Formula  Symmetry  System  experiment  Theory  Remark  Result
zinc-blende GaSb  -  -  band gap 0.75 eV (zincblende, 300 K, direct)  r2SCAN0  -  theoretical smallest direct gap 1.825 eV
HInS2  R3m, rhombohedral  -  -  HSE06  -  volume 21.3 Å³/atom
PtS4Se2Sn2  P3m1, trigonal  -  -  DD-r2SCANH  -  theoretical band gap 1.15 eV
AgIr2Sc3  P4/mmm, tetragonal  -  -  MS-PBEl  -  formation energy -0.80 eV/atom
Cu2Mg3Rh  P-3m1, trigonal  -  -  HSE06  -  theoretical band gap 0.00 eV
B3 OZn  -  -0.8% biaxial strain in the (110) plane  unstrained OZn (zinc blende, F-43m): band gap 3.27 eV  r²SCAN  -  theoretical band gap 1.11 eV
Cu2Lu2STe3  C2, monoclinic  on the lattice of Cu2In2STe3  -  MACE-MPA-0 (machine-learned potential)  -  lowest optical phonon at the zone centre (negative if imaginary) 16.69 cm⁻¹
AuSnAs  R3m  -  -  PBEsol  doubtful  static dielectric constant 15.1